First-principles data

| crystal | space group | system | theory | remark | result | expt. |
|---|---|---|---|---|---|---|
| (100)-oriented Pd5Au surface | C2/m | 4.5 Å slab | HSE06 | doubtful: it includes the strain energy of another functional's geometry | γ_surf 1.24 J m-2 | - |
| Ti2TaRuAl4 | Pmm2 | neutral Al vacancy (site 1 of 4), 32-atom cell | r2SCAN+SOC | - | electronic density of states near the Fermi level (within about 0.4 eV) 0.646 states/eV per atom | - |
| Cu2AsCl | P3m1 | - | r²SCAN | - | electronic density of states near the Fermi level (within about 0.2 eV) 0.406 states/eV per atom; Fermi velocity averaged over the Fermi surface 4.638 10⁵ m/s | - |
| In3GaS4Te2 | Cm | neutral native sulfur interstitial, vs. pure elements, 30 atoms/cell | HSE06 | doubtful: it includes the strain energy of another functional's geometry | defect formation energy 0.32 eV | - |
| thortveitite (scandium disilicate) | - | substitutional copper on the silicon site, dopant: Cu, 25% | r²SCAN | - | a 6.504 Å; cell parameter along the b axis 8.590 Å; cell parameter along the c axis 4.772 Å; average nearest-neighbor distance at the 4-coordinate dopant site 1.814 Å; volumetric strain based on volume per atom 2.352 % | - |
| Nb3MoN4 | Amm2 | substitutional carbon on the nitrogen site (next to 1 Mo and 5 Nb), dopant: C, 25% | AM05 | - | electronic density of states near the Fermi level (within about 0.4 eV) 0.178 states/eV per atom | - |
| ScInCr2O8 | P-3m1 | - | N12 | - | median energy of optical excitations 4.662 eV | - |
| (010)-oriented HNiOCl surface | R3m | 4.9 Å slab | PBEsol+DMFT | - | maximum dynamically screened moment of a d shell in the paramagnetic state 1.880 μ_B; maximum equal-time d-shell moment 1.913 μ_B | - |
| RhZnSn | F-43m | - | PET-OMAD-S (machine-learned potential) | without LO-TO splitting | top zone-centre optical mode 192 cm^-1 | - |
| manganese selenide | I-4m2 | substitutional copper on the manganese site, 1 out of 16 | PBEsol | doubtful: the moment doesn't fit the electron count, so bands are partly filled on this k-mesh | calculated largest gap near E_F 0.874 eV; calculated highest occupied to lowest unoccupied eigenvalue gap 0.000 eV | undoped MnSe (NaCl type, Fm-3m): band gap = 2.5 eV |
| MgZr6Sn | P-6m2 | - | rSCAN | - | electronic density of states near the Fermi level (within about 0.4 eV) 0.854 states/eV per atom | - |
| Cd3Zn2SeTe4 | I-4m2 | (100) surface, 8.8 Å film | HSE06 | - | average nearest-neighbor distance ⟨d_NN⟩ 2.655 Å; height difference between the highest and lowest nuclei in the film 7.503 Å; minimum distance between any two atoms 2.421 Å | - |
| BaSr2Pd | Cmcm | substitutional hafnium on the strontium site, 1 out of 12 | LDA | - | electronic density of states near the Fermi level (within about 0.4 eV) 0.772 states/eV per atom | - |
| Cu2CdGeS2Te2 | Fmm2 | neutral Cd-on-Cu antisite, 32-atom cell | r²SCAN | - | avg. 1NN radial relaxation around the defect (+ outward, − inward) 0.215 Å; greatest distance moved by any host atom 0.277 Å | - |
| (010)-oriented AuAsTe surface | Cm | 10.0 Å slab | HSE06 | - | workfunction 4.79 eV | - |
| AgGeAsO5 | C2/c | neutral arsenic antisite on the germanium site, simulation box of 32 atoms | HSE06 | - | calculated highest occupied to lowest unoccupied eigenvalue gap 0.000 eV | - |
| (100)-oriented V7Ge surface | I4/mmm | 10.5 Å slab | r²SCAN | - | γ_surf 2.53 J m-2 | - |
| Pd3Sn | I4/mmm | neutral tin antisite on the palladium site (site 2 of 2), Pd-rich case, periodic cell with 32 atoms | HSE06 | doubtful: it includes the strain energy of another functional's geometry | defect formation energy 3.88 eV | - |
| Li3Ta3O8N | P1 | well-separated dopants | HSE06 | - | calculated largest gap near E_F 2.910 eV; calculated highest occupied to lowest unoccupied eigenvalue gap 2.910 eV; total spin magnetic moment of the cell 2 μ_B; highest spin moment of any atom 1.448 μ_B | - |
| HfZr3WC5 | R3m | substitutional niobium on the hafnium site, 1 out of 4 | HSE06 | doubtful: it includes the strain energy of another functional's geometry | substitution energy E_sub 0.55 eV | - |
| SrCeN2 | R-3m | neutral hydrogen interstitial, vs. pure elements, 28 atoms/cell | PBEsol | - | defect formation energy 0.18 eV | - |
| CsRbMgSn | Amm2 | Sb substituting for Sn (site 1 of 2), 1 in 8 | HISS | - | calculated largest gap near E_F 0.301 eV; highest spin moment of any atom 0.043 μ_B | - |
| Na2NbF6 | P42/mnm | substitutional antimony on the niobium site, 1 out of 4 | HSE06 | doubtful: it includes the strain energy of another functional's geometry | substitution energy E_sub 2.52 eV | - |
| BaLa2Zn3 | P4/mmm | - | PBEsol | - | K_0 41 GPa | - |
| La2Ir2ZnPd | C2/m | - | r²SCAN | - | electronic density of states near the Fermi level (within about 0.4 eV) 0.451 states/eV per atom; arithmetic mean of the Voigt and Reuss shear moduli 42.69 GPa; Young's modulus E in the Hill approximation 115.5 GPa; formation energy referenced to the Imma phases of LaIrPd and LaIrZn -67.57 meV per atom; Poisson's ratio (Hill) 0.353; polycrystalline longitudinal elastic wave velocity v_l 3.958 km/s | - |
| Si3Ge2Sn | I-4m2 | - | LDA | doubtful: it includes the strain energy of another functional's geometry | E_form 0.07 eV atom⁻¹ | - |
| FeCo5 | P4/mmm | (110) surface, 10.4 Å film | HSE12 | doubtful: the run may have ended in a false, metastable or unconverged electronic or spin state | electronic density of states near the Fermi level (within about 0.2 eV) 0.168 states/eV per atom; spin polarization around the Fermi energy 14.03 % | - |
| ZrSeTe | Cm | 2D sheet, 1 layer thick | rVV10 | - | cleavage energy 0.39 J m-2 | - |
| (111)-oriented Pt3In8Ga surface | Pm-3m | 7.4 Å slab | r²SCAN | - | electronic density of states near the Fermi level (within about 0.2 eV) 0.376 states/eV per atom | - |
| Hg4AgPd4 | I4/mmm | - | PBEsol | - | electronic density of states near the Fermi level (within about 0.4 eV) 0.306 states/eV per atom | - |
| Nb2W2Mo3C7 | P3m1 | substitutional silver on the molybdenum site (site 2 of 3), dopant: Ag, 11.1% | SG4 | - | electronic density of states near the Fermi level (within about 0.4 eV) 0.381 states/eV per atom | - |
| Fe3Co2Pt4 | C2/m | - | r²SCAN | - | a 8.412 Å; cell parameter along the b axis 3.834 Å; cell parameter along the c axis 7.943 Å; calculated density 14.57 g/cm^3; average nearest-neighbor distance ⟨d_NN⟩ 2.599 Å; β (conventional cell) 108.5 degrees | - |